{"formula": "ordered NaTa₀.₇₅Nb₀.₂₅O₃", "sg": "Im3̄m", "xc": "SevenNet-0 (machine-learned potential)", "incompressibility [GPa]": 190}
{"formula": "CsSnH₂Br", "sg": "Cm", "xc": "hybrid DFT (HSE06)", "incompressibility [GPa]": 9}
{"formula": "TiAuIn", "sg": "P6₃/mmc", "xc": "DFT (PBEsol)", "incompressibility [GPa]": 130}
{"formula": "Ga₃NSbAs", "sg": "Cc", "xc": "DFT (r2SCAN)", "incompressibility [GPa]": 81}